First-principles data

compound & symmetry & case & method & result \\
\hline
Al1 Sb5 Y4 & I4/m & on the lattice of Y4ScSb5 & GGA-PBEsol & calculated band gap 0.00 eV \\
Ga3 Y1 & Pm$\bar{3}$m & -2% biaxial strain in the (001) plane & GGA-PBEsol & volume 18.1 Å³ per atom \\